Calculated properties

Crystal  Functional  Remark  n(633 nm)
a-B<sub>0.7</sub>N<sub>0.3</sub>:H (30 at.% H, mass density 2.272 g cm⁻³)  r2SCAN with HSE06's shift  a learned potential made the glass; this method failed a lab check: refractive index  2.610
a-Si<sub>15.9</sub>B<sub>9.3</sub>Al<sub>7</sub>La<sub>6.6</sub>O<sub>50.7</sub>N<sub>10.4</sub>  r2SCAN with HSE06's shift  a learned potential made the glass  1.704
amorphous indium tin magnesium gallium oxide (In<sub>0.37</sub>Sn<sub>0.29</sub>Mg<sub>0.18</sub>Ga<sub>0.16</sub>O<sub>1.555</sub>)  r2SCAN with HSE06's shift  a learned potential made the glass  2.016
a-(Sn<sub>0.7</sub>Si<sub>0.3</sub>)O<sub>2</sub>  r2SCAN with HSE06's shift  a learned potential made the glass  1.906
amorphous tin aluminum zinc oxide (Sn<sub>0.38</sub>Al<sub>0.34</sub>Zn<sub>0.28</sub>O<sub>1.55</sub>)  r2SCAN with HSE06's shift  a learned potential made the glass  1.923
a-ZTO (Sn:Zn = 60:40)  r2SCAN with HSE06's shift  a learned potential made the glass  2.082
amorphous indium zinc tin hafnium oxide (In<sub>0.61</sub>Zn<sub>0.24</sub>Sn<sub>0.1</sub>Hf<sub>0.05</sub>O<sub>1.455</sub>)  r2SCAN with HSE06's shift  a learned potential made the glass  2.125
a-Si<sub>0.446</sub>C<sub>0.243</sub>N<sub>0.311</sub>:H (26 at.% H, mass density 2.713 g cm⁻³)  r2SCAN with HSE06's shift  a learned potential made the glass; this method failed a lab check: refractive index  2.345
amorphous Zn52Sn48 oxide  r2SCAN with HSE06's shift  a learned potential made the glass  2.076
a-ITZO (In:Zn:Sn = 54:25:21)  r2SCAN with HSE06's shift  a learned potential made the glass  2.134
amorphous Ga55In23Zn22 oxide  r2SCAN with HSE06's shift  a learned potential made the glass  1.960
a-SiN<sub>0.136</sub> (mass density 2.376 g cm⁻³)  r2SCAN with HSE06's shift  a learned potential made the glass; this method failed a lab check: refractive index  3.990